With PET-OMat-S (machine-learned potential), we obtain for CrMnNi6 (space group P4/mmm) a B_0 of 182 GPa. With Stillinger-Weber (force field), we obtain for Cd2HgZn2Te5 (space group R3m) (R3m order with 30% unlike pairs) a B_0 of 47 GPa. Calculations on PoBiBr (space group P3m1) with PET-MAD-S 1.6+D3(BJ) (machine-learned potential) yield a B_0 of 25 GPa. With Stillinger-Weber (force field), we obtain for Zn4SeSTe2 (space group Aem2) a B_0 of 82 GPa. Calculations on Cd3ZnS3Te (space group P3m1) with Stillinger-Weber (force field) yield a B_0 of 70 GPa. Calculations on IrSi2 (space group Fm-3m) with BLYP yield a B_0 of 147 GPa. Calculations on NbSi4C5 (space group R3m) with MACE-MPA-0 (machine-learned potential) yield a B_0 of 180 GPa. Calculations on NbPtGe (space group Pnma) with DFT-r2SCAN yield a B_0 of 204 GPa. With DFT-PBEsol, we obtain for Co4LiIn3 (space group P4/mmm) a B_0 of 126 GPa. Calculations on Fe2Co7Ni3 (space group Cm) with EAM (force field) yield a B_0 of 169 GPa. With SevenNet-0 (machine-learned potential), we obtain for YGeTaO6 (space group P42nm) a B_0 of 179 GPa. With DFT-r2SCAN, we obtain for Ba5In (space group P4/mmm) a B_0 of 10 GPa. With MACE-MPA-0 (machine-learned potential), we obtain for Sc3CrHf3N8 (space group R-3m) a B_0 of 204 GPa. Calculations on Be8HfNb3 (space group Fmmm) with PET-MAD-S 1.6 (machine-learned potential) yield a B_0 of 140 GPa. Calculations on Hg3ZnSe3Te (space group Pmm2) with DFT-r2SCAN yield a B_0 of 50 GPa. With DFT-PBEsol, we obtain for SrY2H8 (space group P4/mmm) a B_0 of 42 GPa. Calculations on Fe2CoPt3Ni2 (space group R3m) with EAM (force field) yield a B_0 of 175 GPa. Calculations on Ta2Ag (space group Fmmm) (with the lattice vectors of Ta2Zn) with DFT-PBEsol yield a B_0 of 221 GPa. Calculations on CdSn4Se5 (space group R-3m) with PET-OMat-S (machine-learned potential) yield a B_0 of 49 GPa. Calculations on Mg2Zn3Se5 (space group Imm2) with SevenNet-0+D3(BJ) (machine-learned potential) yield a B_0 of 57 GPa. With PET-MAD-S 1.6 (machine-learned potential), we obtain for TaNbAsBi (space group Cm) a B_0 of 134 GPa. With SevenNet-l3i5+D3(BJ) (machine-learned potential), we obtain for Y2ScTiO6 (space group R-3) a B_0 of 123 GPa. Calculations on Ta3Ti4 (space group I4/mmm) with DFT-PBEsol yield a B_0 of 147 GPa. Calculations on TiAl5TaFe2 (space group Cm) with PET-OMat-S (machine-learned potential) yield a B_0 of 111 GPa. With DFT-r2SCAN, we obtain for Cu2SnTe3 (space group Imm2) (P = 2 GPa) a B_0 of 61 GPa. With PET-OMat-S (machine-learned potential), we obtain for CoAu3In4 (space group P-3m1) a B_0 of 78 GPa. Calculations on Pb2CdZnO2S2 (space group P3m1) with r2SCAN+rVV10 yield a B_0 of 71 GPa. Calculations on GdPdGe (space group P-62m) with MACE-MPA-0 (machine-learned potential) yield a B_0 of 88 GPa. Calculations on Zr2VNiGe2 (space group P-4m2) with DFT (LDA) yield a B_0 of 167 GPa. Calculations on SrCd3Ga2 (space group P6/mmm) (with the lattice vectors of SrAg3Ga2) with PET-OMat-S (machine-learned potential) yield a B_0 of 77 GPa. With PET-MAD-S 1.6 (machine-learned potential), we obtain for NbAuGa (space group P6_3/mmc) a B_0 of 174 GPa. With PET-OMat-S (machine-learned potential), we obtain for Mo3MnSn2C2 (space group P3m1) a B_0 of 114 GPa.